DFT results

## IrZrSb (F-43m)
DFT-r2SCAN results
e<sub>33</sub>,max: 0.29 C/m2
highest longitudinal piezoelectric charge constant: 1.8 pC/N
highest longitudinal piezoelectric g constant: 9.9 mV m/N
largest shear piezoelectric strain constant: 3.2 pC/N
hydrostatic charge constant (d<sub>h</sub>): 0.0 pC/N
max. k_t²: 0.2 %